Simulation summary

With r²SCAN, we obtain for the Heusler AlHfCo2 (110) surface an energy of carbon adsorption with the regularized-restored SCAN (r²SCAN) functional of 1.086 eV, a CH3 adsorption energy using the regularized-restored SCAN (r²SCAN) functional of 0.23 eV and an atomic carbon adsorption energy minus CH3 adsorption energy from the r²SCAN meta-GGA of 0.85 eV.
Calculations on Al11Ag12SbSe12S12 [P1] with r²SCANh yield a computed band gap Eg of 2.30 eV.
With the study of doping limits (r²SCAN+rVV10, against HSE06's band edges), we obtain for chalcopyrite SnMgP2 an EF − EV at the p-type doping limit of 0.65 eV and an n-type doping limit below the conduction band minimum of 0.24 eV.
With r²SCAN, we obtain for Y2Cu2In intermetallic [P4/mbm] a magnetic moment per atom of 0.00 Bohr magnetons per atom.